Calculated properties

ordered Sc0.4In0.6N in R3m, (11-20) surface, t_film = 7.0 Å by DFT (LDA) (remark: doubtful: it includes the strain energy of another functional's geometry) => surface energy per unit area 1.66 J/m²
rubidium gold sulfide RbAuS2 in P4/mbm by HLE17 (remark: doubtful) => direction-averaged hole mass mh (harmonic mean) 1.452 m₀